Simulation summary

| Crystal | Symmetry | Method | Remark | Result |
|---|---|---|---|---|
| MnAsO4 | C2/c | r²SCAN+U+rVV10 | - | maximum local magnetic moment 3.32 Bohr magnetons; magnetization 0.67 T; energy of the lowest non-ferromagnetic order relative to the ferromagnetic state 3 meV per magnetic atom |
| MgFeMo2O8 | C2/m | r²SCAN+U | - | maximum local magnetic moment 3.45 Bohr magnetons; magnetization 0.00 T; energy of the lowest non-ferromagnetic order relative to the ferromagnetic state -3 meV per magnetic atom |
| Ti2NbPb | P42/mmc | r²SCAN | - | maximum local magnetic moment 0.72 Bohr magnetons; magnetization 0.32 T; absolute spin polarisation at the Fermi level 9 %; energy of the lowest non-ferromagnetic order relative to the ferromagnetic state 0.9 meV per magnetic atom |
| Sr2TiReO6 | P4/mmm | r²SCAN+U | - | maximum local magnetic moment 1.05 Bohr magnetons; magnetization 0.00 T; energy of the lowest non-ferromagnetic order relative to the ferromagnetic state -296 meV per magnetic atom |
| cubic pyrochlore Ca2Os2O7 | - | r²SCAN | - | maximum local magnetic moment 1.09 Bohr magnetons; magnetization 0.00 T; energy of the lowest non-ferromagnetic order relative to the ferromagnetic state -222 meV per magnetic atom |
| CoFeVO5 | C2/c | r²SCAN | - | maximum local magnetic moment 3.77 Bohr magnetons; magnetization 0.00 T; energy of the lowest non-ferromagnetic order relative to the ferromagnetic state -119 meV per magnetic atom |
| ZrHgZn | P63/mmc | r²SCAN | the magnetic order is undecided | maximum local magnetic moment 0.17 Bohr magnetons; magnetization 0.06 T; absolute spin polarisation at the Fermi level 19 %; energy of the lowest non-ferromagnetic order relative to the ferromagnetic state 0.0 meV per magnetic atom |
| Sr2CoIrO6 | P-1 | r²SCAN+U | - | maximum local magnetic moment 2.70 Bohr magnetons; magnetization 0.37 T; absolute spin polarisation at the Fermi level 100 %; energy of the lowest non-ferromagnetic order relative to the ferromagnetic state 14 meV per magnetic atom |